DFT results

zirconium aluminum carbide (Zr₂Al₄C₅) [R-3m, No. 166], Beᵢ center / r²SCAN / Be binding energy (one added atom): 1.32 eV / partial atomic volume of a single added Be atom: 1.9 Å^3 / change in the cell's net magnetic moment due to a single beryllium interstitial: 0.00 Bohr magnetons
CsC2N5 [C2/c], interstitial Be / r²SCAN (remark: for that concentration alone) / Be binding energy (one added atom): -1.04 eV
Nb-Ni-Sn compound NbNi₉Sn₂ [P4/mmm, No. 123], Beᵢ center / r²SCAN / Be binding energy (one added atom): -0.54 eV / partial atomic volume of a single added Be atom: 8.9 Å^3 / change in the cell's net magnetic moment due to a single beryllium interstitial: 0.00 Bohr magnetons
titanium oxide (Ti₅O₂) [C2/c, No. 15], Beᵢ center / r²SCAN / Be binding energy (one added atom): -1.80 eV / partial atomic volume of a single added Be atom: 9.9 Å^3 / change in the cell's net magnetic moment due to a single beryllium interstitial: 0.00 Bohr magnetons
palladium silicide (Pd₅Si) [C2/m, No. 12], Beᵢ center / r²SCAN / Be binding energy (one added atom): 0.11 eV / partial atomic volume of a single added Be atom: 11.0 Å^3 / change in the cell's net magnetic moment due to a single beryllium interstitial: 0.00 Bohr magnetons
ordered In₀.₅Ga₀.₅N [Pmc2₁, No. 26], Beᵢ center / r²SCAN / Be binding energy (one added atom): -1.93 eV / partial atomic volume of a single added Be atom: 13.4 Å^3 / change in the cell's net magnetic moment due to a single beryllium interstitial: 0.00 Bohr magnetons
zirconium tantalum nitride (Zr₃Ta₃N) [Fd-3m, No. 227], Beᵢ center / r²SCAN / Be binding energy (one added atom): -1.68 eV / partial atomic volume of a single added Be atom: 9.0 Å^3 / change in the cell's net magnetic moment due to a single beryllium interstitial: 0.00 Bohr magnetons
alpha-Al2O3 [R-3c], interstitial Be / r²SCAN (remark: with the framework broken) / Be binding energy (one added atom): -7.49 eV
zirconium niobium carbide (Zr₃NbC₄) [R-3m, No. 166], Beᵢ center / r²SCAN / Be binding energy (one added atom): -2.04 eV / partial atomic volume of a single added Be atom: 9.5 Å^3 / change in the cell's net magnetic moment due to a single beryllium interstitial: 0.00 Bohr magnetons
zirconium vanadium carbide (Zr₂V₂C₃) [C2/m, No. 12], Beᵢ center / r²SCAN / Be binding energy (one added atom): -1.33 eV / partial atomic volume of a single added Be atom: 7.0 Å^3 / change in the cell's net magnetic moment due to a single beryllium interstitial: 0.00 Bohr magnetons
hafnium nitride (Hf₅N₂) [C2/c, No. 15], Beᵢ center / r²SCAN / Be binding energy (one added atom): -1.26 eV / partial atomic volume of a single added Be atom: 9.2 Å^3 / change in the cell's net magnetic moment due to a single beryllium interstitial: 0.00 Bohr magnetons
Cu-Zr-Sn compound Cu₂ZrSn [P6₃/mmc, No. 194], Beᵢ center / r²SCAN / Be binding energy (one added atom): -1.52 eV / partial atomic volume of a single added Be atom: 9.5 Å^3 / change in the cell's net magnetic moment due to a single beryllium interstitial: 0.00 Bohr magnetons
scandium nitride (Sc₆N₅) [C2/m, No. 12], Beᵢ center / r²SCAN / Be binding energy (one added atom): -3.34 eV / partial atomic volume of a single added Be atom: 9.6 Å^3 / change in the cell's net magnetic moment due to a single beryllium interstitial: 1.21 Bohr magnetons
ordered TiGe₀.₅Si₀.₅ [P2₁/m, No. 11], Beᵢ center / r²SCAN / Be binding energy (one added atom): -1.83 eV / partial atomic volume of a single added Be atom: 8.6 Å^3 / change in the cell's net magnetic moment due to a single beryllium interstitial: 0.00 Bohr magnetons
titanium nitride (Ti₃N₂) [R-3c, No. 167], Beᵢ center / r²SCAN / Be binding energy (one added atom): -1.70 eV / partial atomic volume of a single added Be atom: 6.4 Å^3 / change in the cell's net magnetic moment due to a single beryllium interstitial: 0.00 Bohr magnetons
CaNiO₉P₂V [Pnma, No. 62], Beᵢ center / r2SCAN+U / Be binding energy (one added atom): 2.07 eV / partial atomic volume of a single added Be atom: 5.2 Å^3 / change in the cell's net magnetic moment due to a single beryllium interstitial: 2 Bohr magnetons